First-principles data

harmonic transition-state theory on optB88-vdW//rev-vdW-DF2 gives the reaction RuCp2* → Ru(Cp)* + (Cp)* on Ru(0001) precovered with 10.1 O per nm² (1.59 nm² cell) (remark: the same calculation in rev-vdW-DF2 missed its lab check on clean surfaces' barriers; DFT didn't follow the whole path; may be too fast, as any rise to the separated fragments isn't counted) a log10 γ (reaction probability per gas-phase collision with the surface, no blocking by the layer, 300 °C) of -10.0.

harmonic transition-state theory on optB88-vdW//rev-vdW-DF2 predicts that the dissociation step *HCOOH → *HCO + *OH on O/Mo(110) with 10.7 O atoms per nm² already on the surface (A = 1.12 nm²) (remark: the same calculation in rev-vdW-DF2 missed its lab check on clean surfaces' barriers; the layer has a lower arrangement that the search missed; the barrier may be far too high, as the path may not begin at the reactant's lowest pose; counts from the reactant's rearranged layer; the top may be too high, as its layer is in a higher form than the reactant's; any barrier to entering the layer is left out) has a log10 γ (reaction probability per gas-phase collision with the surface, no blocking by the layer, 300 °C) of -2.3.